Task: estimate the HSE06 result for Pt substituting for Ta in Ta$_{3}$N$_{5}$ [#63] (on the 8f site with 6 N neighbours at a mean 2.09 Å).
Answer: d$_{min}$(Pt–N), q = +3 2.02 angstrom, platinum displacement from the lattice site in the +3 charge state 0.13 angstrom, d$_{min}$(Pt–N), q = -1 2.05 angstrom, platinum displacement from the lattice site in the -1 charge state 0.11 angstrom, d$_{min}$(Pt–N), q = -3 2.01 angstrom and platinum displacement from the lattice site in the -3 charge state 0.74 angstrom

Q: What does r2SCAN give for the Pt interstitial in YAl$_{3}$N$_{4}$ [#8] (an ordered alloy) (remark: this charge state isn't settled)?
A: The d$_{min}$(Pt–N), q = +4 is 2.19 angstrom, the d$_{min}$(Pt–N), q = +2 is 1.87 angstrom, the d$_{min}$(Pt–N), q = +1 is 1.91 angstrom, the d$_{min}$(Pt–N), q = 0 is 1.97 angstrom, the d$_{min}$(Pt–N), q = -1 is 2.35 angstrom and the d$_{min}$(Pt–Al), q = -3 is 2.38 angstrom.